| crystal | symmetry | case | theory | remark | result | lab value |
|---|---|---|---|---|---|---|
| V2O4.625Te0.375 | No. 59 | random mixed crystal | r2SCAN+rVV10 | The cell didn't keep the structure that is given, since its atoms moved up to 1.3 Å from their sites, so its values are those of a distorted form | formation energy -2.29 eV/atom | - |
| La4Pd3Si | No. 25 | (001) face, La-terminated, with Pd, Pd, La and La beneath and, on the other side, La-terminated, with Pd beneath | DFT-r2SCAN | - | mean surface energy 0.69 J/m²; mean tensile surface stress averaged over directions 1.3 N/m | - |
| Si-III | - | (110) face, Si-terminated, with 2 Si beneath | DFT-r2SCAN | - | surface energy 1.32 J/m2 | Si (Fd-3m): surface energy = 1.81 J/m² (single crystal, (110) face, double cantilever beam) |
| InO4V-V | - | oxygen interstitial | r2SCAN with HSE06 band edges | - | emission width at 300 K (electron capture at charge +1) 0.61 eV | - |
| α-N4Si3 | - | interstitial hydrogen atom | DFT-HSE06 | - | transition level above valence band (+1/-1) 3.50 eV; transition level below conduction band (+1/-1) 2.63 eV | - |
| CaFeLaO6V | No. 7 | neutral missing lanthanum atom, lanthanum-rich environment | r2SCAN+U | - | formation energy 8.10 eV | - |
| BiInTeS2 | P21/m | Ni on In's site | r2SCAN+rVV10 with HSE06 band edges | further charges may be stable | zero phonon line (electron capture at charge 0) 0.99 eV; relaxation energy (electron capture at charge 0) 0.68 eV; mean phonon energy (electron capture at charge 0) 28 meV; lower bound on the Huang Rhys factor (electron capture at charge 0) 24.5; classical barrier to nonradiative capture (electron capture at charge 0) 0.04 eV | - |
| ZrSiO4 | I41/amd | F on O's site next to interstitial H | DFT-r2SCAN | the host may rearrange around F_O(-1) | binding energy (positive if they attract) (F_O(-1) + H_i(-1) → F_O–H_i(-2)) 0.04 eV | - |
| InGaZnO4 | P2/m | Li on Zn's site next to Li on Zn's site, an ordered alloy | PBE0 | - | binding energy (positive if they attract) (Li_Zn(-1) + Li_Zn(0) → Li_Zn–Li_Zn(-1)) 0.24 eV; binding energy (positive if they attract) (Li_Zn(-1) + Li_Zn(-1) → Li_Zn–Li_Zn(-2)) -0.40 eV | - |
| BHO4Zn2 | No. 4 | (10-1) face, OH-terminated, with Zn beneath, from the bulk band edges | DFT-r2SCAN | - | ionization potential 5.63 eV | - |
| HfSe6Ti2 | No. 162 | - | r2SCAN+rVV10 | - | layer electron affinity 5.38 eV; layer thickness between outermost nuclei 3.06 Å; layer strain when freed 0.0 %; layer spacing in the crystal 6.12 Å; shortest contact between layers 3.63 Å | - |
| NaO4Rb3Ti | No. 14 | (100) face, Rb-terminated, with O beneath, from the bulk band edges | DFT-HSE06 | - | electron affinity -0.74 eV | - |
| Cd4SeS3 | Pmn21 | interstitial Se, in the growth that favours it most | r2SCAN+rVV10 with HSE06 band edges | - | formation energy with Fermi level in mid gap 1.54 eV | - |
| Br3CsNi | No. 194 | (10-10) face, Cs-terminated, with Br beneath | r2SCAN+U+rVV10 | - | moment within spheres of topmost atoms (Ni) 1.63 μB | - |
| BaCuS2ScSe | No. 63 | (100) face, BaCuS2ScSe-terminated, with BaCuS2ScSe beneath | DFT-r2SCAN | - | surface energy 0.73 J/m2 | - |
| SrSc2(SeO3)4 | P-1 | interstitial O | DFT-HSE06 | further charges may be stable | transition level above valence band (0/-2) 3.38 eV; transition level below conduction band (0/-2) 2.24 eV | - |